Calculations on a 3-layer-thick WS2 nanosheet in AbA/BcB/CaC registry (sites lettered from the bottom, anions in capitals, doped by two symmetric gates, carriers at 300 K, atoms held fixed) with rev-vdW-DF2 with spin-orbit coupling (remark: not checked against measurements) yield a share of the carriers on layer 1 from the bottom with 1×10¹³ electrons per cm² of 0.42, a share of the carriers on layer 2 from the bottom with 1×10¹³ electrons per cm² of 0.41, a share of the carriers on layer 3 from the bottom with 1×10¹³ electrons per cm² of 0.17, a share of the carriers on layer 1 from the bottom with 3×10¹³ electrons per cm² of 0.40, a share of the carriers on layer 2 from the bottom with 3×10¹³ electrons per cm² of 0.37 and a share of the carriers on layer 3 from the bottom with 3×10¹³ electrons per cm² of 0.23. With r2SCAN+rVV10, we obtain for a 3-layer InSe slab with the stacking sequence AbbA BccB CaaC (sites lettered from the bottom, anions in capitals, doped by two symmetric gates, carriers at 300 K, atoms held fixed) (remark: not checked against measurements) a share of the carriers on layer 1 from the bottom with 1×10¹³ electrons per cm² of 0.30, a share of the carriers on layer 2 from the bottom with 1×10¹³ electrons per cm² of 0.38, a share of the carriers on layer 3 from the bottom with 1×10¹³ electrons per cm² of 0.32, a share of the carriers on layer 1 from the bottom with 3×10¹³ electrons per cm² of 0.32, a share of the carriers on layer 2 from the bottom with 3×10¹³ electrons per cm² of 0.34 and a share of the carriers on layer 3 from the bottom with 3×10¹³ electrons per cm² of 0.34.